crystal & system & functional & remark & Hf 4f7/2 chemical shift referenced to the substrate's own Hf 4f7/2 line [eV] \\
\hline
hydroxylated monoclinic HfO2(001), with 7.6 bridging OH per nm² & surface Hf atom (bonded to 6 O, and to 2 F of the adsorbate; 1.3 Å below the adsorbate-free surface's top heavy atom) beside reacted XeF2 (split into Xe (with no bond to the surface) and 2 × F (on Hf)), coverage 0.95 per nm² & PBEsol ΔSCF on r2SCAN+rVV10 geometries & its lab check passed, but had no case like this; other products may be lower; less sure for a transition metal in a compound & 0.44 \\